Calculated properties

YxPr1−xVO3 (x = 0.25) [Pnma], chemically disordered alloy / r2SCAN+U / energy of formation: -3.21 eV/atom